Within hybrid DFT (HSE06), RbSc3O5 in P-6m2 is found to have a cell volume per atom of 13.4 A^3/atom.
Within r2SCAN+rVV10, CdMn4Se5 in I-4 is found to have a cell volume per atom of 25.3 A^3/atom.
CsAgH2 in P4/mmm was studied in DFT (r2SCAN), where its cell volume per atom equals 24.2 A^3/atom.
PuW2O7 in Cmc2_1 was studied in DFT (r2SCAN), where its cell volume per atom equals 12.6 A^3/atom.
HfTa2W2C5 in P6_3/mmc was studied in DFT (r2SCAN), where its cell volume per atom equals 11.1 A^3/atom.
Within DFT-PBE, ZrMoNi2Ga2 in P-62m is found to have a cell volume per atom of 14.8 A^3/atom.
Zr2FeNiSi2 in P-62m was studied in DFT (r2SCAN), where its cell volume per atom equals 15.2 A^3/atom.
Within DFT-PBE, Li2MnOTe in P4/mmm is found to have a cell volume per atom of 14.7 A^3/atom.